| Formula | Space group | measured | Theory | Formation energy [eV per atom] |
|---|---|---|---|---|
| KNi2S3 | R-3m | - | r2SCAN+rVV10 | -0.74 |
| CaTiN2 | P21/c | - | DFT (PBE) | -1.34 |
| CsSrPS4 | P21 | - | DFT (PBE) | -1.21 |
| ArOs2O6 | Fd-3m | - | r2SCAN+rVV10 | -0.89 |
| Li8N2Se | I41md | - | r2SCAN meta-GGA | -0.72 |
| Cs3InH6 | C2/m | - | r2SCAN meta-GGA | -0.19 |
| KNa2Cu3As2 | R-3m | - | DFT (PBE) | -0.33 |
| LiAlSiO4 | I-4 | LiAlSiO4 (eucryptite): formation enthalpy = -3.141 eV/atom (298 K) | r2SCAN meta-GGA | -2.97 |
| Na2CuAlP2 | P-4m2 | - | r2SCAN+rVV10 | -0.56 |
| Sr2AlRuO6 | Fm-3m | - | r2SCAN meta-GGA | -2.62 |
| Tl2AgBiF6 | P21/c | - | r2SCAN meta-GGA | -2.00 |
| Ni2PdSe3 | P63/mcm | - | r2SCAN meta-GGA | -0.30 |
| Lu3GaN | Pm-3m | - | DFT (PBE) | -0.95 |
| RhO(OH) (rhodium(III) oxide hydroxide) | P212121 | - | r2SCAN+D4 | -1.04 |
| AgCrTeO6 | P312 | - | DFT (PBE) | -1.03 |
| KCuFe2S4 | I-4m2 | - | r2SCAN meta-GGA | -0.76 |
| IrIn3 | Pnma | - | r2SCAN meta-GGA | -0.27 |
| Tl4SBr2 | P4mm | - | r2SCAN+rVV10 | -0.61 |
| VOs | Pm-3m | - | DFT (PBEsol) | -0.22 |
| Mn10Ir16P3 | P4/mmm | - | r2SCAN meta-GGA | -0.45 |
| BiMnS2Br | C2/m | - | r2SCAN meta-GGA | -0.83 |
| KGeBr3 | Cmcm | - | r2SCAN+rVV10 | -1.15 |
| K2MgAs2 | P-421m | - | HSEsol | -0.50 |
| MgBe2BP2O8(PO4) | I-4 | - | HSE06 hybrid DFT | -2.54 |